r²SCAN+rVV10 predicts that Hf(CN2)2 in Pbcn has a crystal density of 4.08 g/cm³, an energy relative to competing phases of 47 meV/atom and an energy of cohesion of 6.54 eV per atom.
DFT-r2SCAN predicts that Mg4HfW2O12 in R-3 has a calculated electronic band gap of 3.5 eV.
HSE06+D3 gives Pb2Bi2Te3Se2 in P-3m1 a calculated electronic band gap of 0.6 eV.
DFT-r2SCAN predicts that ScZn3 in Pm-3m has a spin polarization of the current (negative for minority spin) of 0.00 %, a minimum plasma frequency over all directions of 6.73 eV, a ħω_p (largest principal component) of 6.73 eV, a product of bulk resistivity and electron mean free path of 7.3 10⁻¹⁶ Ω m², a ρ × λ (best axis) of 7.3 10⁻¹⁶ Ω m² and a ρ_0λ along the worst transport axis of 7.3 10⁻¹⁶ Ω m².
r²SCAN, quasi-harmonic to first order predicts that Ba4Ta6O19 in I23 has an average linear CTE at 300 K (r2SCAN) of 8.3 ×10⁻⁶ K⁻¹, a linear thermal expansivity α averaged from 300 K to 1000 K using the r2SCAN meta-GGA of 9.4 ×10⁻⁶ K⁻¹, a r2SCAN Grüneisen parameter γ at 300 K of 1.07 and an isochoric temperature derivative of pressure at 300 K from r2SCAN of 2.25 MPa/K.
DFT-HSE06 predicts that PtRe2O6 in P-31m has a calculated electronic band gap of 0.9 eV.
Boltzmann equation in PET-MAD, on a structure that the potential relaxed and DFT didn't predicts that Ba3LaLu2InO9 in R3 (temperature: 300) has a ratio of coherences' conductivity κ_C to total lattice thermal conductivity at 300 K (Boltzmann equation, machine-learned force field) of 40.75 %, a relative contribution of four-phonon processes to the scattering of heat-carrying modes at 300 K, from the Boltzmann transport equation with a machine-learned potential of 12.1 %, a phonon mean free path at 50% cumulative lattice thermal conductivity at 300 K (BTE, machine-learning potential) of 6.0 nm, a lattice thermal conductivity κ_a at 300 K (Boltzmann transport, ML potential) of 1.13 W/mK, a κ_L along b at 300 K (BTE, MLIP) of 1.13 W/mK and a κ_L along c at 300 K (MLIP-BTE) of 1.48 W/mK.
DFT-HSE06 gives Lu4HfGe2O12 in P-1 a calculated smallest direct band-gap energy E_g,dir of 4.89 eV, a calculated band-gap energy (incl. SOC) of 4.84 eV, a crystal density of 8.81 g/cm³ and an energy relative to competing phases of 102 meV/atom.
Boltzmann equation in PET-MAD, on a structure that the potential relaxed and DFT didn't predicts that GeIr2Te3 in P2_1 (temperature: 300) (remark: without scattering by electrons) has a mean LTC at 300 K (phonon Boltzmann equation, machine-learned force field) of 14.19 W/mK, a largest principal value of the lattice thermal conductivity tensor at 300 K (machine learning interatomic potential, phonon BTE) of 15.10 W/mK, a lowest directional lattice thermal conductivity at 300 K from the Boltzmann transport equation with a machine-learning interatomic potential of 13.23 W/mK, a lattice thermal conductivity anisotropy ratio κ_max/κ_min at 300 K (BTE, machine-learned potential) of 1.14, an average isotopically pure lattice thermal conductivity at 300 K (BTE, machine-learning potential) of 14.70 W/mK and a lattice thermal conductivity κ_a at 300 K (Boltzmann transport, ML potential) of 14.44 W/mK.
Boltzmann equation in r²SCAN gives Be2PdS3 in P42/mmc (temperature: 300) an orientationally averaged κ_lat at 300 K from r2SCAN of 48.2 W/mK, a minimum principal component of κ_ph(300 K) from the BTE at the r²SCAN level of 17.19 W/mK, a max/min LTC anisotropy at 300 K (DFT-r2SCAN + BTE) of 3.70, an average relative linewidth ⟨Γ/ω⟩ at 300 K from the r2SCAN phonon Boltzmann equation of 0.35 % and a relative coherence contribution to the lattice thermal conductivity at 300 K (BTE, r2SCAN) of 0.37 %.
DFT-HSE06 gives Ti4WO11 in C2 (temperature: 300) a lattice thermal conductivity along the most conductive direction at 300 K from the Boltzmann transport equation with HSE06 of 5.56 W/mK, an average lattice thermal conductivity without isotope scattering at 300 K from the Boltzmann transport equation using HSE06 of 3.84 W/mK, a four-phonon scattering fraction for heat-carrying phonons at 300 K (BTE, HSE06) of 10.8 %, a phonon mean free path at 50% cumulative lattice thermal conductivity at 300 K (BTE, HSE06) of 18.1 nm, a BTE-calculated a-axis lattice thermal conductivity κ_L at T = 300 K at the HSE06 level of 2.87 W/mK and a bb component of the lattice thermal conductivity tensor at 300 K (BTE with HSE06 force constants) of 5.56 W/mK.
r²SCAN+rVV10 gives Zr3Al3C5 in P6_3/mmc (wavelength: 690, thickness: 10) a difference in %R between polarizations (λ = 690 nm) of 21 points.
DFT-r2SCAN predicts that the Nb3Cu(001) surface in P4/nmm has a surface energy of 2.1 J/m².
DFT-PBEsol predicts that the (312) surface of Ta6AlSn in Pm-3 has a surface energy of 2.3 J/m².
Boltzmann equation in the hybrid HSE06+D3 predicts that GePS in P222_1 (remark: relaxed again to a b axis 9% shorter than its try's) has a maximum-to-minimum directional phonon thermal conductivity ratio at 300 K from HSE06 of 5.8, a proportion of lattice thermal conductivity due to interband phonon tunnelling at 300 K (Boltzmann transport, HSE06) of 0.97 %, a mean relative phonon linewidth at 300 K (HSE06) of 0.6 %, a lowest principal lattice thermal conductivity κ_lat at T = 300 K with the HSE06 hybrid functional of 1.99 W/mK and an average κ_L at 300 K (HSE06, BTE) of 8.13 W/mK.
DFT-r2SCAN gives TiNbS3 in P3m1 (remark: the magnetic order is undecided) a net magnetization of 0.0 Bohr magnetons per atom.